Computed values

Within HSE06, Sb on P's site in InAl3P4 (P-43m) (an ordered alloy) is found to have a nearest-neighbor Sb-Al distance (charge state +1) of 2.61 angstrom, a distance of the Sb atom from the lattice site, charge +1 of 0.10 angstrom, a nearest-neighbor Sb-Al distance (charge state 0) of 2.58 angstrom and a distance of the Sb atom from the lattice site, charge 0 of 0.01 angstrom.